crystal & space group & theory & ρ × λ (worst axis) [×10⁻¹⁶ Ω m²] \\
\hline
TbRh2Si2 & I4/mmm & r²SCAN & 19.1 \\
CaLa2Bi9 & P4/mmm & r²SCAN+rVV10 & 19.2 \\
TiMg₆Y & P4/mmm & r²SCAN & 37.0 \\
ordered LaGe₀.₅Si₀.₅ & Cmc2₁ & r²SCAN & 26.5 \\